Calculated properties

| Crystal | Symmetry | System | Theory | Remark | Result |
|---|---|---|---|---|---|
| Zr$_2$Zn | I4/mmm, #139 | r2SCAN-optimized geometry | r2SCAN + Boltzmann transport with a constant mean free path | this method missed its lab check; the lattice has imaginary phonons at 295 K in one or more functionals | apparent carrier conc. n$_{Hall}$ at 295 K (from magnitude of avg. R$_H$) 4.11 ×10²² cm⁻³; Hall-effect mobility at 295 K per nm of carrier mean free path 1.28 cm²/(V s) |
| reactant complex of the gas-phase oxygen transfer Ru(C6H6) + N2O → RuO(C6H6) + N2 | - | triplet state | r2SCAN-D4//ωB97X-D3(BJ) (ωB97X-V for some structures) | not checked against measurements | H$_{rel}$ (298 K, separated reactants as zero) -93.6 kJ/mol |
| disilicon dinitride oxide | Cmc2$_1$, #36 | defect pair of interstitial H and interstitial H, charge 0, Cs symmetry, atom: the other of the defect's two H, with 1 H as neighbours | r²SCAN | - | largest eigenvalue of the on-site force-constant matrix (all other atoms held fixed) 37.5 eV/Å²; self-force constant along the middle principal axis with the rest of the lattice frozen 1.01 eV/Å²; on-site IFC (softest axis, other atoms fixed) 0.98 eV/Å²; E$_{ZP}$(H) − E$_{ZP}$(D) in the harmonic approximation 60 meV |
| free-standing ($\bar{1}$01) slab of monoclinic (P21/c) HfO$_2$ with 8 cation layers | - | with 1 adsorbed NH$_3$ per face in a 35 Å² surface unit cell | LDA on r2SCAN+rVV10 geometries | not checked against measurements; sensitive to the arrangement of H | absolute vacuum-level difference between the two surfaces 0.63 eV |
| dissociation step *CCO → *CO + *C on the (211) facet of Ir | - | - | r2SCAN+rVV10//rev-vdW-DF2 | not checked against measurements | reaction energy for separately adsorbed reactants and products -1.23 eV |
| (CH$_3$)$_3$CN adlayer on the Si-terminated (10$\bar{1}$1) surface of hexagonal MoSi$_2$ | - | 1.78 nm² surface supercell | RPBE//rev-vdW-DF2 | not checked against measurements | adlayer formation energy per adsorbate at 0.6 nm⁻², from CH$_4$(g), NH$_3$(g) and H$_2$(g) 3.55 eV; adlayer formation energy per adsorbate at 1.1 nm⁻², from CH$_4$(g), NH$_3$(g) and H$_2$(g) 3.57 eV; adlayer formation energy per adsorbate at 1.7 nm⁻², from CH$_4$(g), NH$_3$(g) and H$_2$(g) 3.50 eV; adlayer formation energy per adsorbate at 2.2 nm⁻², from CH$_4$(g), NH$_3$(g) and H$_2$(g) 3.53 eV; adlayer formation energy per adsorbate at 2.8 nm⁻², from CH$_4$(g), NH$_3$(g) and H$_2$(g) 3.76 eV; adlayer formation energy per adsorbate at 3.4 nm⁻², from CH$_4$(g), NH$_3$(g) and H$_2$(g) 4.09 eV |
| Si-substituted rutile TiO$_2$ (1 Si_Ti per 8-f.u. cell) | - | (110) film coherently strained to SnO$_2$, space group P1 | DFT-LDA | not checked against measurements; for one orientation of the dopants | strain energy E$_{strain}$ relative to the zero-stress cell 387.1 meV per formula unit; average in-plane stress σ$_{avg}$ (> 0 for tension) 13.9 GPa; ε$_{in}$-plane imposed through the basal lattice constant (tensile strain positive) 4.84 %; film in-plane strain set through cell parameter c (positive in tension) 10.27 % |
| amorphous In-Ga-Zn oxide (In:Ga:Zn = 4:1:1) | - | O atom (neighbours Ga at 1.83 Å (which has 5 O), In at 2.09 Å (6 O), In at 2.18 Å (5 O)), defect-free, quenched sample 3, 1 eV broadening, energy scale calibrated to ZnO's measured peak | r2SCAN with half a core hole | such values missed their lab check; a learned potential made the glass | leading-edge position of the O K-edge XAS at σ$_{abs}$ = 0.25 Mb 531.95 eV; center of mass of the O K-edge XAS spectrum between 528 and 548 eV 538.81 eV; O K-edge XAS peak position (1st of 2 peaks) 534.1 eV; energy position of oxygen K-edge XANES peak 2 of 2 538.2 eV |